First-principles data

Crystal; Space group; System; Method; Remark; Result
hydroxyl-covered monoclinic HfO2(001) with a bridging OH density of 7.6 × 10¹⁴ cm⁻²; -; "Si atom (in Cl5Si2; bonded to 2 Cl and Si, and to 3 O of the surface) of the adsorbed product of the step O-H* + Si2Cl6 → O-Si(SiCl3)Cl2* + HCl (SiCl3 = trichlorosilyl), at a coverage of 0.95/nm²"; r2SCAN+rVV10; the product may have lower forms; "shortest Si-Cl bond distance 2.23 Å; maximum Si–Cl bond length 2.27 Å; Si–Si bond length 2.39 Å; length of the shortest bond from silicon to surface oxygen 1.72 Å; longest Si–O(surf) bond length 1.85 Å; vertical distance above the highest heavy atom of the adsorbate-free surface 0.7 Å"
F-43m InAs host with yttrium incorporated at 1.56% of the indium lattice positions (2.8×10²⁰ cm⁻³); -; neutral dopant repeated periodically, cell clamped at the dopant-free r2SCAN+rVV10 lattice, SO coupling ignored; LAK on r2SCAN geometries; the same calculation in HSE06 missed its lab check; theoretical shift in bandgap energy from the undoped to the doped crystal (host-like band edges) 0.068 eV
the aqueous oxidation of the Si-Sn bond of SiH3-SnH3 (a cluster model of SiGeSn) by peracetic acid; -; 3 further explicit waters, etchant at 1 mol/L, a second alternative to the lowest path found, multistep oxidation; LC-ωPBE-D3(BJ)/SMD//B3LYP-D4; "this method missed its lab check; rough, as a constrained structure stands in for a saddle"; overall free-energy barrier ΔG‡ (25 °C, largest climb from the reactants or any earlier minimum) 136.4 kJ/mol
HfZrO4; P-1; Se on O's site, an ordered alloy, on the 2i site with 1 Hf + 2 Zr + 1 O neighbours at a mean 2.20 Å; r2SCAN; -; "r_min(Se–Hf), charge state q = 0 2.45 Å; Se dopant offset from the lattice site at q = 0 0.83 Å"
beta-silicon nitride; -; substitutional vanadium impurity at the Si site, +1 charge state, 1 × 10²⁰ defects per cm³, excluding scattering by free carriers, isotropic average; HSE06 (partly with r2SCAN force constants) + T-matrix and Boltzmann transport; "the same calculation in r2SCAN missed its lab check on dopants that give free carriers; the defect's scattering is probably a little low; this method makes the pure crystal's conductivity far too high"; "κ_L at 200 K 188 W m-1 K-1; κ_L at 400 K 93.8 W m-1 K-1; κ_L at 600 K 63.0 W m-1 K-1"
H-covered Si(001)-2×1; -; "reaction GeCl4(g) + H* → GeCl3* + HCl(g) (exchange with a surface group; the two bonds swap partners) at a surface Ge atom next to Ge, 2.36 nm² cell"; r2SCAN+rVV10; its k-points omit Γ, so the gap may be too wide; "position of the slab's highest filled level on the vacuum scale prior to the reaction step -5.38 eV; E_LUMO of the slab vs. vacuum (before the step) -3.39 eV; slab HOMO energy vs. vacuum after reaction (any gas-phase product removed) -5.71 eV; lowest unoccupied energy level of the product slab with respect to vacuum, without any gaseous by-product -3.72 eV"
Ag-substituted m-phase HfO2 (P21/c) with an Ag cation fraction of 6.25% and a compensating O-vacancy fraction of 4.69%; -; zero stress, one Hf30Ag2O61 special quasirandom structure (SQS); HSE06; not checked against measurements; "shortest edge length of the pseudo-cubic unit cell 5.133 Å; pseudocubic lattice parameter b_pc, with a_pc ≤ b_pc ≤ c_pc 5.178 Å; longest cell edge in the pseudocubic setting 5.316 Å"
interfacial B in the Cu(111)/Ti-TiN(111) coincidence interface (Ti-terminated TiN); -; Γ = 1/0.66 atoms/nm², 4:3 interface supercell, twisted by 30°, TiN lattice strained -2.4% and -2.4%; r2SCAN; "not checked against measurements; an idealized interface, with no sites tried inside the TiN; the conductor would break within itself first"; free surface segregation energy, bulk Cu interstitial site → TiN fracture surface (negative when surface-bound) -0.90 eV
SiCl3I(ads) → SiCl3(ads) + I(ads) on Si-terminated Mo5Si3(110); -; -; optB88-vdW//rev-vdW-DF2; the same calculation in rev-vdW-DF2 missed its lab check; "forward barrier E_a,fwd, referenced to the adsorbed reactant 0.19 eV; apparent activation barrier, referenced to the gas-phase reactant -0.50 eV"
a-InGaZnO4 (cooling rate 270 K/ps); -; "O atom (neighbours Ga at 1.87 Å (which has 4 O), Ga at 2.02 Å (5 O), In at 2.27 Å (6 O); 5.47 Å from the defect) at an O vacancy holding one H (charge 0; as H on metal; the missing O was bonded to 2 In, 1 Ga and 1 Zn; nearest metals Ga at 1.8 Å, Zn at 2.0 Å, In at 2.3 Å, In at 3.6 Å and In at 3.7 Å)"; r2SCAN; "a learned potential made the glass; this form is never the stable one in HSE06"; "s contribution to the local spin moment in the PAW sphere 0.009 electrons; p-electron spin moment of the atom within its PAW sphere 0.051 electrons"
amorphous ternary oxide containing gallium and zinc in a mole ratio of 5 to 1; -; "O atom (bonded to 2 Ga and 2 Zn; 3.52 Å from the defect) at interstitial H (charge -1; as a hydroxyl; nearest metals Ga at 2.4 Å, Ga at 2.5 Å, Ga at 2.6 Å, Ga at 2.6 Å and Ga at 2.9 Å)"; r2SCAN; "such values missed their lab check; a learned potential made the glass; metals trap two of the electrons; includes a lasting rearrangement of the glass"; "NQCC C_Q for ¹⁷O 2.57 MHz; asymmetry parameter η of the electric field gradient tensor 0.89"
zinc-blende CdTe; F-43m; Ru on Cd's site, net spin 4 μB at charge 0 and 3 μB at charge -1; HSE06; -; "mass-weighted displacement ΔQ between charge states 0 and -1 2.25 amu^½ Å; maximum atomic displacement between charge states 0 and -1 0.05 Å"
gaseous Ge(CH2CH3)4; -; -; ωB97X-D3(BJ); -; μ_tot 0.00 D
gaseous In(CF3)2; -; name: bis(trifluoromethyl)indium; binary-encounter-Bethe (BEB) theory on G0W0 levels//ωB97X-D3(BJ); not checked against measurements; "total electron-impact ionization cross section at 10 eV 0.0871 Å²; total electron-impact ionization cross section at 12 eV 0.338 Å²; total electron-impact ionization cross section at 15 eV 0.828 Å²; total electron-impact ionization cross section at 20 eV 2.59 Å²; total electron-impact ionization cross section at 30 eV 6.66 Å²; total electron-impact ionization cross section at 50 eV 11.4 Å²"
polar o-ZrO2 co-doped with cation-site Al (6.25%) and anion-site Cl (3.12%); -; zero stress, one Zr30Al2O62Cl2 special quasirandom structure (SQS); r2SCAN+rVV10; "not checked against measurements; uncertain, as one strain is very soft"; "isotropic aggregate bulk modulus, (K_V + K_R)/2 179 GPa; shear modulus (Voigt–Reuss–Hill average) 92 GPa"
N_O near the a-Al2O3/a-InGaZn4O7 interface; -; d_int = 2.2 Å (in a-InGaZn4O7, from interface #1); HSE06; "one site in one model; the glass itself may hold the carrier; this method missed its lab check"; 0/-1 CTL referenced to the VBM of amorphous InGaZn4O7 1.76 eV
wz-AlN:Mg,Zr with 16.7% Mg and 16.7% Zr as percentages of all cation sites; -; (0001) film biaxially strained by -2%, one Al32Mg8Zr8N48 SQS, P reversal in 48 f.u., lowest path found, path unconstrained; LDA; not checked against measurements; barrier height for polarization switching 72.9 meV per formula unit
clean Co(0001) surface after uptake of 6.3 Cl atoms/nm²; -; removal of one surface atom as CoCl3(g), surface unit cell of 0.63 nm²; RPBE//r2SCAN+rVV10; "not checked against measurements; an upper bound"; E_removal (easiest site found, any ligands from the surface) 4.64 eV
wz-AlN:Ca,Ti with 8.33% Ca and 8.33% Ti as percentages of all cation sites; -; (0001) film biaxially strained by -3%, one Al40Ca4Ti4N48 SQS, P reversal in 48 f.u., lowest path found, path unconstrained; r2SCAN+rVV10; -; "volume per cation site at the transition state 21.67 Å3; transition-state c/a ratio 1.706; theoretical bandgap (at the transition state) 2.1 eV"
an extra Ga atom in amorphous Ta3N5; -; charge +3, mean over cells; HSE06 on r2SCAN geometries; "not checked against measurements; a learned potential made the glass; a lower path may be missing"; migration barrier over 10 Å from the lowest-energy site 3.29 eV
SiH2I on Ni/Si-terminated NiSi(111) with preadsorbed acac (1.9 nm⁻²); -; 1.54 nm² cell, acac: acetylacetonate; r2SCAN+rVV10//rev-vdW-DF2; the same calculation in rev-vdW-DF2 missed its lab check on clean surfaces; ΔE_f (vs. SiH4(g), HI(g), H2(g)) -1.82 eV
As vacancy with added NH near the interface of Al2O3 on cation-terminated In0.5Ga0.5As(001); -; 2.0 Å from interface 1 into the In0.5Ga0.5As, whose upper (001) face is cation-terminated and abuts Al2O3; HISS; "one site in one model; one charge is only metastable; the same calculation in HSE06 missed its lab check"; "trap energy E_T − E_V for the +1/0 transition, with respect to the In0.5Ga0.5As valence band 1.53 eV; trap energy E_T − E_V for the +1/-1 transition, with respect to the In0.5Ga0.5As valence band 1.30 eV; trap energy E_T − E_V for the 0/-1 transition, with respect to the In0.5Ga0.5As valence band 1.06 eV"
silicon; -; substitutional Bi paired with substitutional S, energetically preferred configuration in each charge state; r2SCAN; -; "relaxation volume in charge state 0 12.7 Å3; dE_f/dε for biaxial strain in the (001) plane, tension positive, q = 0 -97 meV/%; dE_f/dε for uniaxial stress ∥ [110] (ε > 0 in tension, q = 0, min. over orientations) -77 meV/%; strain sensitivity of the defect formation energy under [110] uniaxial tensile stress, signed maximum over orientations (q = 0) -15 meV/%"
gas-phase insertion of Ir(acac) into CH4 to form IrH(acac)(CH3); -; acac: acetylacetonate; ωB97X-D3(BJ); -; "ΔS_TS (298 K, 1 bar, singlet, step 2 of 2, vs. separated reactants) -127.1 J/(mol K); zero-point energy contribution to the transition-state enthalpy relative to the separated reactants (singlet pathway, step 2 of 2) -1.4 kJ/mol"
amorphous In-Ga-Zn oxide (In:Ga:Zn = 2:3:1); -; "Ga atom (bonded to 5 O; 3.05 Å from the defect) at an O vacancy (charge +2; the missing O was bonded to 1 In and 2 Ga; nearest metals Ga at 2.3 Å, Ga at 2.4 Å, In at 2.6 Å, Zn at 2.8 Å and Ga at 3.1 Å)"; r2SCAN; "such values missed their lab check; a learned potential made the glass; includes a lasting rearrangement of the glass"; "⁷¹Ga NMR quadrupolar coupling parameter C_Q 15.2 MHz; asymmetry parameter η of the electric field gradient tensor 0.30"
amorphous ternary oxide containing indium and zinc in a mole ratio of 5 to 1; -; "O atom (neighbours In at 2.08 Å (which has 5 O), In at 2.14 Å (5 O), In at 2.20 Å (6 O), Zn at 2.28 Å (5 O); 3.66 Å from the defect) at an O vacancy holding two H (charge 0; as two H on metals; the missing O was bonded to 3 In; nearest metals In at 1.8 Å, In at 2.2 Å, In at 2.3 Å, In at 3.1 Å and In at 3.3 Å)"; LAK ΔSCF on r2SCAN geometries; "not checked against measurements; a learned potential made the glass; includes a lasting rearrangement of the glass"; O 1s BE shift vs. mean O BE of the defect-free film -0.31 eV
(111) face of bare platinum; -; ordered monolayer of the amine C10H6F17N (R-NH2 → RNH2*, R = 1H,1H,2H,2H-perfluorodecyl), areal density 3.75 nm⁻², 1-molecule supercell; rev-vdW-DF2; this kind of calculation missed its lab check; monolayer thickness (top atom of the uncoated surface to top atom of the molecules, excluding H) 14.2 Å
step HCHO* → CH2* + O* on TMM-precovered Ru(0001) (2.9 TMM/nm²); -; 1.02 nm² cell, tmm: trimethylenemethane; harmonic transition-state theory on optB88-vdW//rev-vdW-DF2; the same calculation in rev-vdW-DF2 missed its lab check on clean surfaces' barriers; "log10 of the forward rate coefficient in s⁻¹ at 200 °C 2.0; log10 of the forward rate coefficient in s⁻¹ at 300 °C 3.9; log10 of the forward rate coefficient in s⁻¹ at 400 °C 5.3; log10 of the reverse rate coefficient in s⁻¹ per surface site at 300 °C, for unit coverages of the reacting species -3.6"
a regular Si-O bond near the interface of SiO2 on Si(001); -; 0.7 Å into the amorphous SiO2 from interface 1, total charge 0, reaction: Si-O + NH3 → Si-NH2 + H-O; HSE06; "one path at one site in one model; the bonds that change differ from those named; not checked against measurements"; "relative energy of the initial state (zero: separated neutral site and NH3 gas molecule) -0.30 eV; energy at the top of the minimum-energy path relative to the unreacted neutral site and isolated NH3 2.16 eV; final-state energy, E_FS, with the bare neutral site and NH3 in the gas phase as the energy zero 1.42 eV"
gas-phase dissociative electron attachment e⁻ + Pt(CO)2(py) → Pt(CO)(py)⁻ + CO; -; py: pyridine; B2GP-PLYP-D3(BJ)//ωB97X-D3(BJ); not checked against measurements; thermodynamic energy threshold E_thr at 0 K -0.09 eV
O-site vacancy at the (010)-plane 180° domain wall in Pca2₁ orthorhombic Hf0.5Zr0.5O2; -; with the tetragonal pattern kept and the polar layers in register, cations ordered in planes that alternate along c, at +1% biaxial strain across the polar axis, charge 0, defect at (0.25, 0.75, 0.25) of the non-polar parent's cell, 3-fold O site, one defect per 53 Å² of wall, wall moving with oxygen staying in its cation tetrahedron; LDA on r2SCAN+rVV10 geometries; "not checked against measurements; may be far too low, as this method favours a form midway through the step"; "activation energy for the domain wall to step through the defect (easier direction) 0.058 eV; E_b (wall step through the defect, harder direction) 0.067 eV; pristine-wall migration barrier for the same area of wall 0.138 eV"
HF2⁻-mediated Y–O bond scission in the Y2O3 model cluster Y(OH)F(H2O)-OY(OH)2(H2O) in water; -; 3 additional explicit water molecules, 1 M etchant, pathway in which the metal first binds the incoming group; ωB97M-V/SMD//B3LYP-D4; "this method missed its lab check; includes the metal's uptake of water; the metal may hold too few waters; forms with a further bridge, which can be much lower, were left out"; "ΔG of TS2 vs. separated reactants (Y–F formation, 25 °C) -105.3 kJ/mol; ΔG(IM2) relative to isolated reactants (bond unbroken, new metal-bound group other than H₂O, T = 25 °C) -150.9 kJ/mol; Gibbs energy of the third transition state relative to the separated reactants (Y-O forms and Y-O breaks, 25 °C) -102.3 kJ/mol"